Simulation summary

Task: estimate the r2SCAN meta-GGA result for tetragonal Ta2CrFe (P4/mmm) (remark: doubtful: the run may have ended in a false, metastable or unconverged electronic or spin state).
Answer: density of states within about 0.4 eV of the Fermi level 0.672 states/eV per atom, spin polarisation near the Fermi level 3.69 %, largest spin moment on one atom 1.454 μB and energy relative to the Fm-3m order -9.395 meV/atom

Task: estimate the r2SCAN+rVV10 result for trigonal TiSn2SSe5 (P3m1) (on the lattice of HfSn2SSe5).
Answer: hole mass (harmonic mean over directions) 0.931 m_e

Task: estimate the r2SCAN meta-GGA result for rhombohedral Ta5Cr2 (R-3m) (on the lattice of Ta5Mo2).
Answer: density of states within about 0.2 eV of the Fermi level 1.065 states/eV per atom

Q: What does HSE06+BSE give for trigonal CaK2Se2 (P-3m1)?
A: The refractive index at 589 nm with excitons is 2.530.

Q: What does SevenNet-0 (machine-learned potential) give for Ag5Pt5Sn2 (Pmmm)?
A: The volume is 17.6 Å³ per atom.

Q: What does mBEEF give for monoclinic WAg2Ni2 (C2/m) (-2% biaxial strain in the (001) plane)?
A: The density of states within about 0.2 eV of the Fermi level is 0.388 states/eV per atom.

Task: estimate the HSE06 hybrid DFT result for SrV10O15 (Cmce) (+1% uniaxial strain along [010]) (remark: doubtful).
Answer: largest spin moment on one atom 1.842 μB

Task: estimate the HSE06 hybrid DFT result for orthorhombic strontium pyroniobate (Sr2Nb2O7) (Cmc21) (-3% uniaxial strain along [100], other dimensions held).
Answer: calculated band gap 4.34 eV
Measurements on unstrained Sr2Nb2O7 (layered perovskite, Cmc21) find a band gap of 3.9 eV.

Q: What does DFT (PBEsol) give for tetragonal Mn5FeCo4 (P4/mmm)?
A: The magnetic moment is 1.89 μB per atom.

Q: What does EAM (force field) give for trigonal Co5Al3 (P3m1) (remark: doubtful: it relaxed to a cell whose proportions differ from the given one's by over 8%)?
A: The lowest optical phonon at the zone centre (negative if imaginary) is 46.06 cm⁻¹.

Task: estimate the HSE06 hybrid DFT result for orthorhombic ordered PbS0.25Se0.75 (Cmmm).
Answer: calculated band gap 0.77 eV

Q: What does PBEsol+DMFT give for rhombohedral RuCo3Ni3 (R3m)?
A: The largest lasting moment of a d shell in the paramagnet is 0.956 μB, the largest instantaneous moment of a d shell is 1.688 μB and the mass enhancement of the quasiparticles is 2.235.